DFT results

intermetallic NbAgCo3Ni [R3m, rhombohedral] was studied in r²SCAN (remark: doubtful), where its vt (polycrystal) equals 3.018 km/s and its Debye temperature from elastic constants equals 429.8 K.

InGaS2Se [Cmc21] (-1.5% uniaxial strain along [010]) was studied in rVV10, where its softest optical mode frequency at q = 0 (negative if unstable) equals 37.97 cm⁻¹.